First-principles data

optB88-vdW//rev-vdW-DF2 gives cyclo[CCH2CH2CHCHCH2CH2CH](ads) + O(ads) → cyclo[CCH2CH2CHCHCH2CHCH](ads) + OH(ads) on Rh(100) (remark: the same calculation in rev-vdW-DF2 missed its lab check) an activation energy relative to the separately adsorbed reactants of 1.06 eV. optB88-vdW//rev-vdW-DF2 predicts that the elementary step MoO2Br2* + B* ⟶ MoO2Br* + BBr* on B-precovered Mo(110) at 23.2 B per nm² (surface cell area 1.12 nm²) (remark: the same calculation in rev-vdW-DF2 missed its lab check on clean surfaces' barriers; a ligand has nearly left the adsorbed molecule) has an activation energy relative to the separately adsorbed reactants of 0.79 eV. rev-vdW-DF2 gives the reaction Mo(N(CH3)2)4* + H* → Mo(N(CH3)2)3* + HN(CH3)2* on Si-terminated tetragonal MoSi2(112) precovered with 4.8 H per nm² (1.65 nm² cell) (remark: this method missed its lab check on clean surfaces' barriers; the barrier may be too low, as DFT didn't follow the whole path; DFT didn't follow the whole path) an activation energy relative to the separately adsorbed reactants of 1.52 eV. RPBE//rev-vdW-DF2 gives the surface reaction NH3* + F* → NH2* + HF* on D0₂₃-structured ZrAl3(110) terminated by Al (remark: a lower minimum lies just before the saddle) an activation energy relative to the separately adsorbed reactants of 1.54 eV. optB88-vdW//rev-vdW-DF2 gives the elementary step IrF6* + Si* ⟶ IrF5* + SiF* on Si-precovered Ir(211) at 3.7 Si per nm² (surface cell area 1.09 nm²) (remark: the same calculation in rev-vdW-DF2 missed its lab check on clean surfaces' barriers; it may split as it lands; only an estimate, as no saddle converged) an activation energy relative to the separately adsorbed reactants of 0.57 eV.